First-principles data

[HSE06] AgCuGa6Sc4 in Fmm2 (remark: doubtful: the cell and its end members may not have kept one structure): mixing energy relative to Sc2CuGa3 and Sc2AgGa3 in the Pmm2 structure = 3.079 meV/atom